Computed values

crystal  case  method  remark  Fermi level above the conduction band edge (undoped host with as many electrons in jellium) [eV]
MgZnO2 in space group Pmc2₁ doped to 1.3×10²¹ cm⁻³ with Ga on the Mg sublattice (6.25% of sites)  neutral dopants arranged periodically in an ordered alloy, fixed undoped r2SCAN cell, without spin-orbit interaction  r²SCAN  not checked against measurements  1.101